Calculated properties

Compound & Space group & System & Method & Remark & net spin moment at charge -3 [μ_B] \\
\hline
monoclinic hafnia & P2$_1$/c, no. 14 & Mg$_\text{Hf}$-F$_\text{i}$ & HSE06 & Mg_Hf–F_i can rearrange into a lower defect & 0 \\